Calculated properties

r2SCAN+rVV10 predicts that the reaction Si-H* + SiH2(NEt2)2 → Si-SiH2(NEt2)* + HNEt2 (ligand exchange on a hydrogen-ended surface) on H-passivated Si(100)-(2×1), each dimer atom bonded to one H (in-plane supercell area 1.18 nm²) (remark: not checked against measurements; the by-product is still bonded) has a reaction energy (from the separated reactants to the adsorbed products, before desorption) of 0.10 eV and a desorption energy of the gaseous product of 0.02 eV.
RPBE//rev-vdW-DF2 predicts that the reaction MoCpN(CO)* → MoN(CO)* + (Cp)* on Mo(110) (remark: this method puts whole depositions too far uphill) has a reaction energy (each species adsorbed separately) of 0.67 eV.